Calculated properties

2H-MoS$_{2}$ in #194, defect pair of an interstitial H atom and a Se-on-S substitution (H$_{i}$–Se$_{S}$), 2H phase, experimental lattice parameters, -1 charge state, Cs symmetry by hybrid DFT (HSE06) → bond length H-S (at the defect) 1.418 Å